Calculated properties

| compound | system | theory | remark | O 1s core-electron binding energy shift (ΔCEBE) relative to the pristine lattice [eV] | initial-state term of ΔEB(O 1s) (defective minus perfect crystal) [eV] | ΔEB(O 1s) due to final-state effects (vs. the pristine host) [eV] |
|---|---|---|---|---|---|---|
| rutile SnO₂ | O self-interstitial (Oᵢ), charge 0, atom: O with 1 O at 1.50 Å and 2 Sn at 2.04 to 2.20 Å, part of the defect | r2SCAN ΔSCF | such values missed their lab check | 1.51 | 1.37 | 0.14 |